Calculated properties

Hf$_{3}$Ni$_{2}$Cu$_{4}$ [P$\bar{6}$2m, #189]
functional: r²SCAN
bulk modulus K: 161 GPa